DFT results

NiAu2Sn4 (C2/m), (110)-oriented surface, film thickness 7.7 Å
functional: HSE06
remark: doubtful: it includes the strain energy of another functional's geometry
E_surf: 0.7 J/m²

Sn4GeSSe9 (Cm)
functional: PET-MAD-S 1.6+D3(BJ) (machine-learned potential)
bulk modulus K: 37 GPa